Simulation summary

* purple plague (AuAl2) (space group Fm-3m), Ag substituting for Al, 1 in 32: r2SCAN+SOC (remark: doubtful) substitution energy 1.31 eV